{"compound": "Pt₄Cu₃Sn", "space_group": "I4/mmm", "method": "PBEsol", "average DOS within approximately ±0.2 eV of the Fermi level [states/eV per atom]": 0.343, "Voigt–Reuss–Hill shear modulus [GPa]": 68.36, "Young's modulus (Voigt–Reuss–Hill average) [GPa]": 185.5, "c11 [GPa]": 294.4, "c12 [GPa]": 167.3, "c13 [GPa]": 192.2}
{"compound": "Zr4RhMn", "space_group": "I422", "method": "N12", "average DOS within approximately ±0.2 eV of the Fermi level [states/eV per atom]": 1.186}
{"compound": "CrMn2", "space_group": "Fd-3m", "method": "WC", "average DOS within approximately ±0.2 eV of the Fermi level [states/eV per atom]": 1.431}
{"compound": "CsFe₂Bi₂", "space_group": "I4/mmm", "method": "PBEsol", "average DOS within approximately ±0.2 eV of the Fermi level [states/eV per atom]": 0.473, "degree of spin polarisation around EF [%]": 9.67, "highest spin magnetic moment among all atomic sites [Bohr magnetons]": 2.308}
{"compound": "MgNbCo₂", "space_group": "Fm-3m", "method": "r2SCAN", "average DOS within approximately ±0.2 eV of the Fermi level [states/eV per atom]": 0.404, "mean magnitude of the group velocity on the Fermi surface [10⁵ m/s]": 3.867, "degree of spin polarisation around EF [%]": 79.15, "Voigt–Reuss–Hill shear modulus [GPa]": 87.12, "Young's modulus (Voigt–Reuss–Hill average) [GPa]": 220.9, "c11 [GPa]": 255.2}
{"compound": "Fe₅Al₃", "space_group": "Cmmm", "method": "BEEF-vdW", "average DOS within approximately ±0.2 eV of the Fermi level [states/eV per atom]": 1.152, "degree of spin polarisation around EF [%]": -62.58, "highest spin magnetic moment among all atomic sites [Bohr magnetons]": 2.497}
{"compound": "Ti₅Si", "space_group": "Cmmm", "system": "under an applied pressure of 5 GPa", "method": "MVS", "average DOS within approximately ±0.2 eV of the Fermi level [states/eV per atom]": 0.841}
{"compound": "Co₂Ag₂Ir₃", "space_group": "Cm", "system": "(001) biaxial strain, ε = +0.8%", "method": "r2SCAN", "average DOS within approximately ±0.2 eV of the Fermi level [states/eV per atom]": 0.775, "degree of spin polarisation around EF [%]": -36.93, "highest spin magnetic moment among all atomic sites [Bohr magnetons]": 2.151}
{"compound": "LaZnGa₃", "space_group": "I-4m2", "method": "AM05", "average DOS within approximately ±0.2 eV of the Fermi level [states/eV per atom]": 0.282}
{"compound": "FeRh4In5", "space_group": "P4/mmm", "method": "r2SCAN", "average DOS within approximately ±0.2 eV of the Fermi level [states/eV per atom]": 0.413, "degree of spin polarisation around EF [%]": -17.77, "highest spin magnetic moment among all atomic sites [Bohr magnetons]": 2.601}
{"compound": "HfNb₂Si₂C₅", "space_group": "P3m1", "method": "vdW-DF2", "average DOS within approximately ±0.2 eV of the Fermi level [states/eV per atom]": 0.390}
{"compound": "CuAsSe", "space_group": "P2₁/m", "system": "in the unit cell of AgAsSe", "method": "HSE06", "average DOS within approximately ±0.2 eV of the Fermi level [states/eV per atom]": 0.044}
{"compound": "Lu₂Fe₂O₃Se₂", "space_group": "I4/mmm", "method": "TM", "average DOS within approximately ±0.2 eV of the Fermi level [states/eV per atom]": 0.305, "degree of spin polarisation around EF [%]": 9.69, "highest spin magnetic moment among all atomic sites [Bohr magnetons]": 2.955}
{"compound": "AlIn₂N₂P", "space_group": "P3m1", "system": "shear strain of +1.12% between the [11-20] and [1-100] directions", "method": "TM", "average DOS within approximately ±0.2 eV of the Fermi level [states/eV per atom]": 0.106}
{"compound": "Ba₄PtNi", "space_group": "C2/m", "system": "in the unit cell of Ba₄PtPd", "method": "BEEF-vdW", "average DOS within approximately ±0.2 eV of the Fermi level [states/eV per atom]": 0.541}
{"compound": "RuGe", "space_group": "C2/m", "system": "ε_[001] = +1%, uniaxial", "method": "PBEsol", "average DOS within approximately ±0.2 eV of the Fermi level [states/eV per atom]": 0.739}
{"compound": "Sb₂O₂Se", "space_group": "Immm", "system": "under an applied pressure of 2 GPa", "method": "optB88-vdW", "average DOS within approximately ±0.2 eV of the Fermi level [states/eV per atom]": 0.074}
{"compound": "LaPtAl", "space_group": "C2/m", "system": "in the unit cell of LaNiAl", "method": "r2SCAN+rVV10", "average DOS within approximately ±0.2 eV of the Fermi level [states/eV per atom]": 0.438}
{"compound": "W₃As₄", "space_group": "I4/mmm", "method": "PBEsol", "average DOS within approximately ±0.2 eV of the Fermi level [states/eV per atom]": 0.556}
{"compound": "SnCu₂SbBi₂", "space_group": "Cm", "system": "in the unit cell of SnAu₂SbBi₂", "method": "rev-vdW-DF2", "average DOS within approximately ±0.2 eV of the Fermi level [states/eV per atom]": 0.377}
{"compound": "Ni₂CuS₆", "space_group": "C2/m", "system": "in the unit cell of Ni₂CuSe₆", "method": "LDA", "average DOS within approximately ±0.2 eV of the Fermi level [states/eV per atom]": 0.431}
{"compound": "CsRbCu₄As₂", "space_group": "Pmm2", "method": "PBEsol", "average DOS within approximately ±0.2 eV of the Fermi level [states/eV per atom]": 0.144}
{"compound": "Sr₂MgAl₃", "space_group": "Cm", "method": "vdW-DF3-opt1", "average DOS within approximately ±0.2 eV of the Fermi level [states/eV per atom]": 0.495}
{"compound": "TaPtS₄", "space_group": "P2/m", "system": "under an applied pressure of 2 GPa", "method": "optB88-vdW", "average DOS within approximately ±0.2 eV of the Fermi level [states/eV per atom]": 0.566}
{"compound": "V₃PtB₄", "space_group": "Pmmm", "system": "(001) biaxial strain, ε = +1.5%", "method": "PBEsol", "average DOS within approximately ±0.2 eV of the Fermi level [states/eV per atom]": 0.775, "strain energy [meV per atom]": 5.062, "⟨σ∥⟩ (tension positive) [GPa]": 6.093}
{"compound": "Mo₃IrN", "space_group": "Pm-3m", "system": "in the unit cell of Cr₃IrN", "method": "r2SCAN", "average DOS within approximately ±0.2 eV of the Fermi level [states/eV per atom]": 0.698, "Voigt–Reuss–Hill shear modulus [GPa]": 276.0, "Young's modulus (Voigt–Reuss–Hill average) [GPa]": 717.1, "c11 [GPa]": 1112, "c12 [GPa]": 335.1, "c44 [GPa]": 218.9}
{"compound": "NbRh₄Al", "space_group": "F-43m", "system": "in the unit cell of NbCo₄Al", "method": "LDA", "average DOS within approximately ±0.2 eV of the Fermi level [states/eV per atom]": 0.661}
{"compound": "TiPdZn₆", "space_group": "C2/m", "method": "LDA", "average DOS within approximately ±0.2 eV of the Fermi level [states/eV per atom]": 0.569}
{"compound": "Co₃CuInSb", "space_group": "P3m1", "method": "vdW-DF-cx", "average DOS within approximately ±0.2 eV of the Fermi level [states/eV per atom]": 0.829, "degree of spin polarisation around EF [%]": 11.06, "highest spin magnetic moment among all atomic sites [Bohr magnetons]": 0.441}
{"compound": "GaIn₂AlN₄", "space_group": "P4/mmm", "system": "in the unit cell of ScIn₂AlN₄", "method": "SCAN", "average DOS within approximately ±0.2 eV of the Fermi level [states/eV per atom]": 0.109}
{"compound": "MgLa₃N", "space_group": "Pmmm", "method": "WC", "average DOS within approximately ±0.2 eV of the Fermi level [states/eV per atom]": 1.106}
{"compound": "cesium tetrafluoroaurate", "space_group": "P4/mmm", "method": "LDA", "average DOS within approximately ±0.2 eV of the Fermi level [states/eV per atom]": 0.157}